Q: What does r2SCAN give for NaTaO3 (space group R-3)?
A: The electronic contribution to the dielectric constant from r2SCAN is 3.50.